PBE predicts that the cubic Li<sub>2</sub>PtGa (110) surface [F-43m] (6.3 Å thick) has a mean density of states in a window of roughly ±0.2 eV centred on E<sub>F</sub> of 0.428 states/eV per atom.
PBEsol predicts that a (111) surface slab of cobalt disilicide (about 12 Å thick, with tantalum in place of the outermost silicon) has a mean density of states in a window of roughly ±0.2 eV centred on E<sub>F</sub> of 0.343 states/eV per atom.
PBE gives the (10-10) surface of 1T-LiTiS2 [P-3m1] (8.8 Å film) a mean density of states in a window of roughly ±0.2 eV centred on E<sub>F</sub> of 0.434 states/eV per atom.
LDA predicts that the hexagonal TiMoN<sub>2</sub> (11-20) surface [P-6m2] (4.3 Å thick) has a mean density of states in a window of roughly ±0.2 eV centred on E<sub>F</sub> of 0.671 states/eV per atom.
revPBE gives the orthorhombic TaNbAsP (100) surface [Imm2] (6.7 Å thick) a mean density of states in a window of roughly ±0.2 eV centred on E<sub>F</sub> of 0.521 states/eV per atom.
PBE gives the tetragonal Pb<sub>4</sub>SiGe (101) surface [P4/mmm] (8.3 Å thick) a mean density of states in a window of roughly ±0.2 eV centred on E<sub>F</sub> of 0.595 states/eV per atom.
PBEsol gives the orthorhombic tungsten semicarbide (010) surface (12.1 Å thick) a mean density of states in a window of roughly ±0.2 eV centred on E<sub>F</sub> of 0.536 states/eV per atom.
PBE+D3(BJ) predicts that a 2D slab of monoclinic ZrTiS<sub>2</sub>Se<sub>2</sub> [Pm] (layer count 1) (remark: doubtful) has a mean density of states in a window of roughly ±0.2 eV centred on E<sub>F</sub> of 0.121 states/eV per atom.
vdW-DF-cx gives a 2D slab of monoclinic WSTe [Pm] (2-layer-thick film) a mean density of states in a window of roughly ±0.2 eV centred on E<sub>F</sub> of 0.277 states/eV per atom.
r2SCAN predicts that the monoclinic ZrTiSi<sub>4</sub> (001) surface [C2/m] (21.7 Å thick) has a mean density of states in a window of roughly ±0.2 eV centred on E<sub>F</sub> of 0.223 states/eV per atom.
PBEsol gives the cubic NiAg<sub>3</sub> (111) surface [Pm-3m] (9.2 Å thick) (remark: doubtful) a mean density of states in a window of roughly ±0.2 eV centred on E<sub>F</sub> of 0.644 states/eV per atom.
PBE predicts that the (100) surface of GaSb [I-4m2] (13.6 Å film) has a mean density of states in a window of roughly ±0.2 eV centred on E<sub>F</sub> of 0.471 states/eV per atom.
PBEsol predicts that the (001) surface of NiFe [Pmma] (17.2 Å film) has a mean density of states in a window of roughly ±0.2 eV centred on E<sub>F</sub> of 0.817 states/eV per atom, a spin polarization near the Fermi level of -53.36 % and a maximum atom-resolved spin moment of 2.798 Bohr magnetons.
PBE gives the (111) surface of Ir2P [Fm-3m] (6.5 Å film) a mean density of states in a window of roughly ±0.2 eV centred on E<sub>F</sub> of 0.538 states/eV per atom.
PBE gives the trigonal WMoN<sub>2</sub> (11-20) surface [P3m1] (4.4 Å thick) a mean density of states in a window of roughly ±0.2 eV centred on E<sub>F</sub> of 0.451 states/eV per atom.
PBEsol predicts that the orthorhombic nickel monoboride (001) surface [Cmcm] (7.5 Å thick) has a mean density of states in a window of roughly ±0.2 eV centred on E<sub>F</sub> of 0.372 states/eV per atom.
WC gives rock-salt zirconium mononitride a mean density of states in a window of roughly ±0.2 eV centred on E<sub>F</sub> of 0.335 states/eV per atom and a mean carrier speed at the Fermi energy of 10.16 10⁵ m/s.
optB88-vdW gives orthorhombic RhCo [Pmmn] a mean density of states in a window of roughly ±0.2 eV centred on E<sub>F</sub> of 1.348 states/eV per atom, a mean carrier speed at the Fermi energy of 2.729 10⁵ m/s, a spin polarization near the Fermi level of 8.16 % and a maximum atom-resolved spin moment of 1.551 Bohr magnetons.
vdW-DF gives the orthorhombic HfNiSi<sub>2</sub> (100) surface [Pmn2<sub>1</sub>] (3.8 Å thick) a mean density of states in a window of roughly ±0.2 eV centred on E<sub>F</sub> of 0.399 states/eV per atom.
PW91 predicts that the (10-10) surface of SiAl2 [P-3m1] (7.4 Å film) has a mean density of states in a window of roughly ±0.2 eV centred on E<sub>F</sub> of 0.381 states/eV per atom.
PBE+D3(BJ) gives a 2D slab of orthorhombic LuLaTe<sub>6</sub> [Amm2] (2-layer-thick film) a mean density of states in a window of roughly ±0.2 eV centred on E<sub>F</sub> of 0.240 states/eV per atom.
r2SCAN gives the rhombohedral RuNi (11-20) surface [R-3m] (9.1 Å thick) a mean density of states in a window of roughly ±0.2 eV centred on E<sub>F</sub> of 1.639 states/eV per atom.
PBEsol predicts that a 2D slab of trigonal HfSeTe [P3m1] (layer count 1) has a mean density of states in a window of roughly ±0.2 eV centred on E<sub>F</sub> of 0.234 states/eV per atom.
LDA gives the tetragonal lithium iron arsenide (100) surface [P4/nmm] (9.3 Å thick) (remark: doubtful) a mean density of states in a window of roughly ±0.2 eV centred on E<sub>F</sub> of 0.914 states/eV per atom.